twin boundary in TaN (WC-type, twin plane (41-54))
functional: LAK + Landauer transport
remark: the same calculation in r2SCAN missed its lab check on pure metals' clean boundaries; a lower structure may exist; sensitive to the cell, as the crystal has few channels
specific resistance: 73.7 fΩ m²
mean electron reflection probability: 65.3 %
Landauer conductance per area: 0.008863 ×10¹⁵ S/m²

(42-61) twin in WC-type WC
functional: PBEsol + SOC + Landauer transport
remark: the same calculation in r2SCAN missed its lab check on pure metals' clean boundaries; a lower structure may exist
specific resistance: 8.61 fΩ m²
mean electron reflection probability: 70.2 %
Landauer conductance per area: 0.08152 ×10¹⁵ S/m²

fcc Ag(111) / bcc W(110) junction, listed from the bottom up, matched at 14:15 surface cells, strained by up to 1.6%, close-packed rows parallel
functional: r2SCAN + Landauer transport
remark: this method missed its lab check; an idealized interface
specific resistance: 3.43 fΩ m²
mean electron reflection probability (incident from the lower Ag): 75.0 %
mean electron reflection probability (incident from the upper W): 73.7 %
Landauer conductance per area: 0.2165 ×10¹⁵ S/m²

(11-26) symmetric tilt grain boundary about the [1-100] axis in hcp Hf
functional: PBEsol + Landauer transport
remark: the same calculation in r2SCAN missed its lab check; a lower structure may exist
specific resistance: 1.54 fΩ m²
mean electron reflection probability: 47.5 %
Landauer conductance per area: 0.3096 ×10¹⁵ S/m²